First-principles data

crystal  system  method  remark  result
gaseous W(NO)  name: nitrosyltungsten  B2GP-PLYP-D3(BJ)//ωB97X-D3(BJ)  not checked against measurements; a ground state's spin is unsure; spin-contaminated  adiabatic ionization energy 8.02 eV
InGaZnO$_{4}$ (amorphous)  In atom (with a share of the trapped electrons; neighbours O at 2.06, 2.15 and 2.16 Å; nearest metal In at 2.87 Å; 3.64 Å from the defect) at an O vacancy holding one H (charge -1; as H on metal; the missing O was bonded to 2 In and 1 Zn; nearest metals In at 2.0 Å, In at 2.1 Å, Zn at 2.4 Å, Ga at 2.8 Å and Ga at 2.9 Å)  r²SCAN  such values missed their lab check, which had only other elements; a learned potential made the glass; metals trap two of the electrons, and in HSE06 such forms are almost never as stable as charge +1  quadrupole coupling C_Q of ¹¹⁵In -286 MHz; field-gradient asymmetry η 0.21
gaseous Mo(CO)(PF3)⁻  doublet, anion of: carbonyl(trifluorophosphine)molybdenum  PBE0-D3(BJ)//ωB97X-D3(BJ)  -  electronic energy of the quartet relative to the doublet 0.21 eV
atomic H adsorbed on bare Ni(111)  coverage 1.20 per nm²  rev-vdW-DF2  -  shortest bond from adsorbate H to surface Ni 1.70 Å
uncovered (110) face of molybdenum  surface Mo atom (bonded to 10 Mo, and to Cl and In of the adsorbate; 0.1 Å above the adsorbate-free surface's top heavy atom) beside reacted InCl3 (split into In (on Mo) and 3 × Cl (on Mo)), adsorbate coverage of 0.89 per nm²  PBEsol ΔSCF on r²SCAN+rVV10 geometries  its lab check passed, but had no case like this; other products may be lower  core-level Mo 3d5/2 binding energy (from the Fermi level, calibrated to one measured line) 227.77 eV; core-level Mo 3d5/2 binding-energy shift (relative to the substrate's own line) -0.12 eV
monoclinic ZrO$_{2}$  Ta-for-Zr substitution ($\mathrm{Ta_{Zr}}$)  r²SCAN with HSE06 band edges  a further charge may be stable; this method missed its lab check  highest stable charge 1 e; lowest stable charge 0.00 e
tetragonal P42/nmc ZrO$_{2}$ with Sn substituting 18.8% of the cations  fully relaxed Zr$_{26}$Sn$_{6}$O$_{64}$ supercell, one special quasi-random structure  HSE06 on r²SCAN+rVV10 geometries  not checked against measurements  highest filled level relative to the polar Pca21 phase's (aligned at the anions) -0.13 eV; lowest empty level relative to the polar Pca21 phase's (aligned at the anions) 0.10 eV
B31 NiSi  W-for-Ni substitution adjacent to a Ni-site vacancy ($\mathrm{W_{Ni}}$–$\mathrm{V_{Ni}}$), in the most stable geometry along its diffusion pathway  r²SCAN  a rival form or path lies close; not checked against measurements  lowest principal value of the elastic dipole (positive if it expands the crystal) 1.0 eV; middle principal value of the elastic dipole (positive if it expands the crystal) 4.8 eV; highest principal value of the elastic dipole (positive if it expands the crystal) 8.4 eV